Calculated properties

When Clᵢ diffusion in cubic indium oxide (#206) (bixbyite, singly negative) is calculated with r²SCAN, the three-dimensional migration energy is 1.90 eV.
When a F-on-O substitution (FO) in rhombohedral Ba₂NdSbO₆ (#148) is calculated with r2SCAN with HSE06 band edges (remark: 4f levels left out), the charge-state transition level (1+/1-) referenced to the VBM is 4.17 eV and the charge-state transition level (1+/1-) under the CBM is 1.55 eV.